DFT results

Calculations on Se substituting for Sb in In4SbAs3 [P-43m] (1 in 4) with PBE (remark: doubtful: it includes the strain energy of another functional's geometry) yield a substitution energy of -0.5 eV.